Computed values

Crystal & Space group & Case & Functional & Remark & Result \\
\hline
tetragonal GeSi$_2$ & I$\bar{4}$m2, no. 119 & neutral Si vacancy defect (VSi) (next to 4 Ge), 30-site supercell, μ_Si at the Si-rich limit & PBEsol & - & E$_f$ 2.76 eV \\
rhombohedral Al$_2$YLaO$_6$ & R32, no. 155 & substitutional Zr impurity at the Y site (ZrY), 1 in every 4 substituted & optB88-vdW & - & computed width of the largest electronic gap close to E$_F$ 3.889 eV; computed E$_{LUMO}$ − E$_{HOMO}$ 0.000 eV \\
tetragonal SnCuO$_2$ & P4mm, no. 99 & sheet, 3L & LDA & doubtful & workfunction 4.90 eV \\
tetragonal lithium aluminide & I4$_1$/amd, no. 141 & substitutional Ga impurity at the Li site (GaLi), doped at 1 in 16, biaxially strained by -0.75% in the (001) plane & r2SCAN & - & D(E) averaged from about 0.4 eV below to about 0.4 eV above E$_F$ 0.163 states/eV per atom \\